First-principles data

TiCrP (P-62m), +1.6% biaxial strain in the (0001) plane by r2SCAN → ε⊥ (normal to the (0001) plane) -1.199 %
MgPb5Se2Te4 (No. 156) by HSE06 → ΔHf -0.48 eV atom⁻¹
Li3VO4 (I-43m) by r2SCAN → Hill-averaged Poisson ratio 0.207, vL (polycrystal) 7.662 km/s, S-wave velocity of the polycrystalline material 4.657 km/s, Debye temperature from elastic constants 755.6 K
BaMg5Au2 (No. 71) by PBEsol → cell volume per atom 24.2 Å³/atom
La2Co4GeSb3 (No. 115) by PBEsol → bulk modulus B 122 GPa
Ga4AlAs3Sb2 (No. 44), at p = 1 GPa by LAK (remark: doubtful) → CBM effective mass 0.08 m0
W3ZrS6Te2 (No. 44), under uniaxial strain of -2% in the [001] direction by rVV10 → electronic DOS in a window of about ±0.4 eV centered on the Fermi energy 0.456 states/eV per atom, strain energy 4.142 meV per atom, applied uniaxial stress (σ > 0 for tension) -3.037 GPa
C6H10F6N2Si (P2/c), at 2 GPa by r2SCAN+rVV10 → calculated bandgap 4.49 eV
RhGa (No. 198), biaxially strained by -1% in the (001) plane by PBEsol → strain energy 2.962 meV per atom, average in-plane stress (tensile positive) -3.185 GPa
Cd7Al (No. 225) by r2SCAN+SOC → cell volume per atom 21.2 Å³/atom
W5Cu (No. 123) by HSE06 → electronic DOS in a window of about ±0.2 eV centered on the Fermi energy 0.425 states/eV per atom
Ba2IrCuO6 (I4/m) by MACE-MPA-0 (machine-learned potential) → C44 28.25 GPa, Hill-averaged Poisson ratio 0.341, vL (polycrystal) 3.967 km/s, S-wave velocity of the polycrystalline material 1.950 km/s, Debye temperature from elastic constants 270.2 K